DFT results

According to DFT (PBE), Pb on the In site in In2Sc6CN (Fm-3m) (on 1 of 8 sublattice sites) has an energy of substitution of 0.06 eV. At the r2SCAN meta-GGA level, ZnCaSrN2 (Cmcm) (remark: doubtful) shows a directionally averaged hole effective mass (harmonic mean) of 0.833 mₑ.